First-principles data

r2SCAN+rVV10 predicts that Fm-3m PbS(100) on I-42d SiO2(001) has a closest atomic contact across the interface of 2.10 Å. r2SCAN+rVV10 gives Sb2Te2Se(0001) (R-3m) with a Zn2SiO4(21-31) (R-3) overlayer an ideal work of separation (W_sep) of 0.446 J/m^2, a closest atomic contact across the interface of 2.64 Å and an interface dipole Δ of 1.12 eV. HSE06 with spin–orbit coupling predicts that the AlxGa1−xN (x = 0.125)/InxAl1−xN (x = 0.1875) heterojunction grown on GaN(0001) has a conduction band discontinuity ΔE_c (positive if higher in the second layer) of 0.158 eV, a calculated band gap E_g of the first layer of 3.47 eV and a calculated band gap E_g of the second layer of 3.67 eV. r2SCAN+rVV10 predicts that MoTe2(0001) (P6_3/mmc) with a TlBiS2(0001) (R-3m) overlayer has an ideal work of separation (W_sep) of 0.206 J/m^2, a closest atomic contact across the interface of 3.54 Å and an interface dipole Δ of -0.00549 eV. r2SCAN+rVV10 predicts that SiGe(110) (F-43m) with a ScGe2(010) (Cmcm) overlayer (remark: this method failed a lab check: work of separation) has an ideal work of separation (W_sep) of 2.21 J/m^2. r2SCAN+rVV10 gives Cu(001) bonded to ZnO(10−10) (remark: this method failed a lab check: a work of adhesion's change between two substrates) a separation work of 1.72 J/m^2, a W_ad (capped at 2γ_metal) of 1.72 J/m^2 and a Young's contact angle of 98.6 degrees. r²SCAN gives a Cs2HfTe3O12(01-12) slab (R-3m, No. 166) an E_surf of 1.11 J/m^2. r2SCAN+rVV10 predicts that Fm-3m Co(100) on R-3m NaYS2(10-14) (remark: this method failed a lab check: work of separation) has an ideal work of separation (W_sep) of 1.23 J/m^2. r2SCAN+rVV10 with HSE06 band edges predicts that the InGaO3(0001) (P6_3/mmc)/GaN(0001)A (P6_3mc) interface has a valence band discontinuity ΔE_v (positive if higher in the film) of -0.393 eV and a conduction band discontinuity ΔE_c (positive if higher in the film) of -0.295 eV. HSE06 with spin–orbit coupling predicts that the InxGa1−xP (x = 0.4375)/GaAs1−xPx (x = 0.25) heterojunction grown on GaAs(001) has a conduction band discontinuity ΔE_c (positive if higher in the second layer) of -0.0585 eV, a valence band discontinuity ΔE_v (positive if higher in the first layer) of -0.390 eV, a calculated band gap E_g of the first layer of 1.95 eV and a calculated band gap E_g of the second layer of 1.51 eV. r2SCAN+rVV10 gives SiS2(010) (Ibam) with a MgIn2S4(100) (Fd-3m) overlayer an ideal work of separation (W_sep) of 0.166 J/m^2, a closest atomic contact across the interface of 3.14 Å and an interface dipole Δ of 0.278 eV. r2SCAN+rVV10 gives HfO2(111) (Fm-3m) with a Re(0001) (P6_3/mmc) overlayer (remark: this method failed a lab check: work of separation) an ideal work of separation (W_sep) of 1.39 J/m^2. r2SCAN+rVV10 predicts that AgIn5Se8(001) (P-42m) with a Pd(100) (Fm-3m) overlayer (remark: this method failed a lab check: work of separation) has an ideal work of separation (W_sep) of 1.66 J/m^2. r2SCAN+rVV10 predicts that Sb2Te2Se(0001) (R-3m) with a GeS(100) (Pnma) overlayer has an ideal work of separation (W_sep) of 0.348 J/m^2, a closest atomic contact across the interface of 3.61 Å and an interface dipole Δ of 0.0476 eV. r2SCAN+rVV10 with HSE06 band edges predicts that Pm-3m KMnF3(100) on I4/mmm Sr2ZnN2(001) has a valence band discontinuity ΔE_v (positive if higher in the film) of -1.35 eV and a conduction band discontinuity ΔE_c (positive if higher in the film) of 2.11 eV. r2SCAN+rVV10 gives ZnO(0001)B (P6_3mc) with a MgBr2(0001) (P-3m1) overlayer, lattice match 2 an ideal work of separation (W_sep) of 0.389 J/m^2, a closest atomic contact across the interface of 2.51 Å and an interface dipole Δ of -0.410 eV. HSE06 with spin–orbit coupling gives the Al0.9375Ga0.0625As0.3125P0.6875/GaAs1−xPx (x = 0.625) heterojunction grown on AlAs0.25P0.75(001) a conduction band discontinuity ΔE_c (positive if higher in the second layer) of 0.538 eV, a valence band discontinuity ΔE_v (positive if higher in the first layer) of -0.585 eV, a calculated band gap E_g of the first layer of 2.09 eV and a calculated band gap E_g of the second layer of 2.04 eV. r2SCAN+rVV10 with HSE06 band edges predicts that P63/mcm Sc5Si3(10-10) on Ia-3 La2O3(110) (remark: this method failed a lab check: a barrier's change between two metals on one substrate) has a φ_Bn of 0.611 eV and a φ_Bp of 4.30 eV. r2SCAN+rVV10 with HSE06 band edges gives Ag(110) (Fm-3m) on a Te2SO7(010) (Pmn2_1) substrate, lattice match 2 (remark: this method failed a lab check: a barrier's change between two metals on one substrate) a φ_Bn of 0.389 eV and a φ_Bp of 4.44 eV. r2SCAN+rVV10 gives CsIr2Sb2 (I4/mmm) a total magnetic moment per atom of 0.00 μB per atom. G₀W₀@r2SCAN, before the exciton predicts that spinel ZnIn2O4 has a one-shot GW bandgap before subtracting the exciton binding energy of 3.27 eV. r2SCAN+rVV10 with HSE06 band edges predicts that the KNdS2(10-14) (R-3m)/BaSnO3(110) (Pm-3m) interface (remark: 4f levels left out) has a valence band discontinuity ΔE_v (positive if higher in the film) of 2.14 eV and a conduction band discontinuity ΔE_c (positive if higher in the film) of 2.63 eV. r2SCAN+rVV10 gives CaMg2Sb2(0001) (P-3m1) with a MgSe(100) (Fm-3m) overlayer an ideal work of separation (W_sep) of 0.708 J/m^2, a closest atomic contact across the interface of 2.63 Å and an interface dipole Δ of -0.245 eV. r2SCAN+rVV10 gives SiS2(010) (Ibam) with a ScVO4(101) (I4_1/amd) overlayer an ideal work of separation (W_sep) of 0.296 J/m^2, a closest atomic contact across the interface of 2.86 Å and an interface dipole Δ of 0.274 eV.